First-principles data

intermediate of the gas-phase ligand exchange Ru(CH3)Cp(CO)2 + AlCl3 → Ru(CH3)Cl(CO)2 + AlCpCl2, singlet state, old and new bonds both present by r²SCAN-D4//ωB97X-D3(BJ) (remark: not checked against measurements) -> enthalpy at 298 K relative to the separated reactants -24.6 kJ/mol
amorphous Ga-Zn oxide (Ga:Zn = 1:2), Zn atom (bonded to 4 O at 1.93 to 2.09 Å) (the higher in coupling of 2 such), defect-free, quenched sample 7 by r²SCAN with semicore states (remark: such values missed their lab check; a learned potential made the glass) -> quadrupole coupling C_Q of ⁶⁷Zn 17.0 MHz
amorphous oxide with a metal composition of In:Ga:Zn = 10:1:1, O atom (bonded to 1 In and 3 Zn; 3.78 Å from the defect) at interstitial H (charge +1; as a hydroxyl; nearest metals In at 2.6 Å, Ga at 2.7 Å, In at 2.7 Å, In at 3.3 Å and In at 3.4 Å) by LAK on r²SCAN geometries (remark: such values missed their lab check; a learned potential made the glass; includes a lasting rearrangement of the glass) -> quadrupole coupling C_Q of ¹⁷O -1.84 MHz
Co at the Σ9 symmetric tilt GB in fcc Ir with boundary plane (114) and tilt axis [1-10], solute concentration per unit boundary area: 0.8 nm⁻² by PBEsol (remark: the same calculation in r2SCAN missed its lab check; a lower structure may exist) -> segregation energy from its most stable site in bulk Ir (negative if bound) (most stable site) -0.34 eV
InAlP2:Sn (P-4m2, [Sn] = 6.8×10²⁰ cm⁻³, 6.25% of Al sites), chemically ordered alloy, periodic neutral impurities, r2SCAN lattice of the undoped host, spin-orbit coupling neglected by r²SCAN (remark: not checked against measurements; its carriers are neither clearly free nor bound) -> energy of the conduction valley at 0.21 of the way from Γ to Z relative to the band edge (undoped host) 0.133 eV, change on doping in the energy of the conduction valley at 0.21 of the way from Γ to Z relative to the band edge -0.037 eV, energy of the conduction valley at R relative to the band edge (undoped host) 0.264 eV, change on doping in the energy of the conduction valley at R relative to the band edge 0.018 eV
Cl interstitial in an amorphous In-Zn mixed oxide (In:Zn = 1:3 by moles of metal) by DD-PBE0 (remark: a learned potential made the glass; not checked against measurements; a lower hop is often missed; one hop doesn't show how mobile it is) -> standard deviation over sites of the lowest single-hop barrier (charge -1, Cl moves to another place) 0.59 eV
α-cristobalite SiO2(101) with a single-silanol density of 4.9 nm⁻², band of the Si-O stretch of OH bonded to Hf and Si (one mode per cell) at the reacting site after the step Hf-O-H* + SiMe3(NMe2) → Hf-O-SiMe3* + HNMe2 (earlier: HfCl4 binds at O-H and loses Cl as HCl, then H2O replaces the grafted group's Cl with OH, releasing HCl (three times)), lateral cell size 1.6 nm² by r²SCAN+rVV10 (remark: such values missed their lab check in r2SCAN+rVV10; the product may have lower forms) -> harmonic wavenumber 855 cm-1, harmonic wavenumber with D in place of H 857 cm-1
migration of zirconium in the plane of the coincidence interface between Cu(111) and the N-terminated (111) face of TiN, domain-matched at 4:3 surface unit cells, 30° twist, TiN carrying strains of -2.4% and -2.4% by RPBE (remark: the same calculation in r2SCAN missed its lab check; an idealized interface; may depend on the cell's width) -> energy of the Zr interstitial or interstitialcy above the most stable state of Zr there 2.32 eV